DFT results

non-crystalline Si2N2O carrying NH2 (1.7 per nm²), OH (3.4 per nm²) and NH (3.4 per nm²), recoil ejection of H from the surface, 5.65 eV H recoil perpendicular to and away from the surface, outermost site, 1 H–N surface bond, cell area 1.18 nm², 0 K, one run / r2SCAN molecular dynamics (remark: a learned potential made the glass) / rise of the H (at 1.74 fs) 0.53 Å / rise of the H (at 4.13 fs) 1.03 Å / rise of the H (at 8.95 fs) 1.52 Å / rise of the H (at 16.71 fs) 2.02 Å / rise of the H (at 24.72 fs) 2.55 Å / rise of the H (at 31.74 fs) 3.01 Å
rearranged form of amorphous Al2O3 with OH, recoil ejection of H from the surface, kick along the outward normal to the H atom, which has 1 H-O bond to the surface and is outermost, 1.11 nm² cell at 0 K, one trajectory after a recoil of 6.896 eV / r2SCAN molecular dynamics (remark: a learned potential made the glass) / rise of the H (at 1.53 fs) 0.53 Å / rise of the H (at 3.38 fs) 1.04 Å / rise of the H (at 6.3 fs) 1.54 Å / rise of the H (at 11.68 fs) 2.04 Å / rise of the H (at 19.29 fs) 2.51 Å
H-passivated Si(111) (initially one H per top-layer Si) with HF added at a coverage of 5.2 nm⁻², recoil ejection of H from the surface, T = 0 K, cell area A = 1.15 nm², E_recoil = 4.168 eV, outward and ⊥ surface, H bound to 1 surface Si, height −1.44 Å relative to the topmost atom, single trajectory / r2SCAN molecular dynamics / rise of the H (at 68.38 fs) 3.52 Å
Si0.5Ge0.5(100)-(2×1):H surface (initially one H per dimer atom) with HCl added at a coverage of 3.3 nm⁻², recoil ejection of H from the surface, T = 0 K, cell area A = 1.22 nm², E_recoil = 3.337 eV, outward and ⊥ surface, H bound to 1 surface Ge, height −2.10 Å relative to the topmost atom, single trajectory / r2SCAN molecular dynamics / rise of the H (at 2.26 fs) 0.53 Å / rise of the H (at 5.26 fs) 1.05 Å / rise of the H (at 9.77 fs) 1.56 Å / rise of the H (at 16.15 fs) 2.05 Å / rise of the H (at 24.37 fs) 2.52 Å